Compound  Space group  System  Functional  Remark  Result
BaZnO2  No. 63  (100) face, outermost layer BaZnO2, subsurface BaZnO2, from the bulk band edges  r²SCAN  -  electron affinity (EA) 1.41 eV
Hf3Cu4Si2  No. 189  dilute B substituting for Si (B_Si)  r²SCAN  -  ΔH_sol at saturation 0.72 eV; solute relaxation volume -7.9 Å³ per solute atom
HfZrO4  No. 7  vacancy–W defect pair (Va_Hf–W_Hf), an ordered alloy  r²SCAN  the host may rearrange around W_Hf–v_Hf(+1); W_Hf–v_Hf can rearrange into a lower defect; the host may rearrange around v_Hf(-1); v_Hf can rearrange into a lower defect; a level of W_Hf–v_Hf may be missing  association energy ((W_Hf-Va_Hf)^• from W_Hf^•• + Va_Hf′, > 0 is attractive) 0.87 eV
PbTiO3  No. 15  native Ti interstitial (Ti_i)  r²SCAN with HSE06 band edges  further charges may be stable  PL FWHM (300 K, hole capture, initial charge +3) 0.62 eV
La2YB10O19  C2  (001) surface, ending in O over O and LaBO2  r²SCAN  -  E_vac − EF 4.62 eV
Co2VGa  Fm-3m  (100) surface, ending in VGa over 2 Co and, on the other side, ending in 2 Co over VGa  r²SCAN  -  γ_avg 2.82 J m⁻²; mean tensile surface stress averaged over in-plane directions 3.0 N/m
Y6Bi2SbTe3  C2/m  (11-2) surface, ending in Y6Bi2SbTe3 over Y6Bi2SbTe3  r²SCAN+rVV10  -  E_vac − EF 3.22 eV
Ti5Si4  No. 62  (010) face, outermost layer Si, subsurface Ti  r²SCAN  -  change in distance of the outermost Si atoms from the slab midplane on relaxation -0.05 Å
Mg3HgSe4  No. 215  vacant Mg site (Va_Mg)  r²SCAN+rVV10 with HSE06 band edges  -  ZPL position for electron capture by a center of charge +2 1.46 eV; relaxation energy E_rel (electron capture, initial charge +2) 1.12 eV; average phonon energy ⟨ħω⟩ for electron trapping at a defect of charge +2 18 meV; lower bound on the Huang–Rhys factor S for electron capture in charge state +2 61.5; classical activation energy for non-radiative electron capture by a centre of charge +2 0.03 eV
Li3NbO4  P2/c  Mg on Li's site, site 2e at 0 0.63 0.25  r²SCAN with HSE06 band edges  -  ZPL (h⁺ capture at q = 0) 4.37 eV; lattice relaxation energy for hole capture by the 0 charge state 1.26 eV; average phonon energy for hole capture in charge state 0 65 meV; lower limit on the Huang–Rhys factor for hole capture by a center of charge 0 19.3; classical barrier for nonradiative hole capture in charge state 0 1.93 eV; peak emission energy Eem for hole capture at charge 0 (if radiative) 3.11 eV
Sc2CuAu3  No. 99  (100) face, outermost layer a half layer of ScCuAu, subsurface ScAu2  r²SCAN  -  E_surf 1.69 J m⁻²
YNi2Ge2  No. 139  dilute B substituting for Ge (B_Ge)  r²SCAN  -  ΔH_sol at saturation 0.49 eV; solute relaxation volume -11.0 Å³ per solute atom
La2ZnPdO6  No. 14  F substituting for O (F_O), site 4e at 0.34 0.21 0.05  r²SCAN with HSE06 band edges  -  PL FWHM (300 K, hole capture, initial charge 0) 0.50 eV
Zr2NiPdCu2In2  No. 115  (101) face, outermost layer a half layer of In, subsurface NiPd and, on the other side, outermost layer a half layer of In, subsurface 2 Cu  r²SCAN  -  γ_avg 1.73 J m⁻²; mean tensile surface stress averaged over in-plane directions 1.9 N/m
Bi2Se2S  No. 62  antisite S on the Bi sublattice (S_Bi), site 4c at 0.01 0.25 0.17, in the growth that favours it most  r²SCAN+rVV10 with HSE06 band edges  -  defect formation enthalpy with the Fermi energy at midgap 0.79 eV
bronze-phase TiO2  -  vacant Ti site (Va_Ti), site 4i at 0.19 0 0.78, in the growth that favours it most  r²SCAN with HSE06 band edges  -  defect formation enthalpy with the Fermi energy at midgap 5.12 eV
β-Li3TaO4  No. 15  vacant O site (Va_O), site 8f at 0.2 0.12 0.37  HSE  further charges may be stable  (-1/-2) charge transition level above the VBM 5.57 eV; (-1/-2) charge transition level below the CBM 0.64 eV
Y2RhSi2  No. 12  (001) face, outermost layer Y, subsurface Si  r²SCAN  -  E_vac − EF 3.05 eV
beta-Zr2N2S  -  (10-10) face, outermost layer a half layer of S, subsurface ZrN, from the bulk band edges  HSE  -  valence band maximum below the vacuum level 5.65 eV
Sr2Zr7O16  R-3  Sr migration by the vacancy mechanism, charge: 2, path: the easiest  r²SCAN on a learned potential's paths  -  migration energy ΔEm 1.44 eV
YPSe2S2  No. 2  -  r²SCAN+rVV10  -  formation energy -1.11 eV/atom
HgIn4As4Se  No. 160  Dy substituting for Hg (Dy_Hg)  r²SCAN+rVV10 with HSE06 band edges  4f levels left out  (+1/0) charge transition level above the VBM 0.30 eV; (+1/0) charge transition level below the CBM 0.00 eV
Ag2GeTe2Se  No. 36  (110) face, outermost layer GeTeSe, subsurface Ag  r²SCAN+rVV10  -  direction-averaged surface stress (tensile positive) 0.2 N/m
Nb4Co4Si7  I4/mmm  (101) surface, ending in Si (out of NbSi3) over Si, 2 Nb, 2 Co (out of Co2Si) and 2 Si and, on the other side, ending in Si (out of Co2Si) over NbSi2 (out of NbSi3) and 2 Co  r²SCAN  -  γ_avg 2.50 J m⁻²; mean tensile surface stress averaged over in-plane directions 1.9 N/m